Calculated properties

We ran LDA on Rb2TlKH4 (Cmmm) and found that its heat of formation is -0.11 eV atom⁻¹.

We ran PET-OMAD-S (machine-learned potential) on CdPb3S2Se2 (Pmm2, orthorhombic) and found that its heat of formation is -0.51 eV atom⁻¹.

When H6Rb2Sn (P-3m1, trigonal) is calculated with GGA-PBEsol, the heat of formation is -0.04 eV atom⁻¹.

When InSe2Y (R-3m, rhombohedral) is calculated with SOGGA, the heat of formation is -1.24 eV atom⁻¹.

We ran WC on HfTiNiW3 (R3m) (remark: doubtful: it includes the strain energy of another functional's geometry) and found that its heat of formation is -0.04 eV atom⁻¹.

When GaIn3As2BiSb (Cm) is calculated with r²SCAN, the heat of formation is -0.25 eV atom⁻¹.

When BCaPt3 (P-6m2, hexagonal) is calculated with GGA-PBEsol, the heat of formation is -0.73 eV atom⁻¹.

When Cd3MgSe4 (P-43m, cubic) is calculated with HSE06 (remark: doubtful: it includes the strain energy of another functional's geometry), the heat of formation is -0.92 eV atom⁻¹.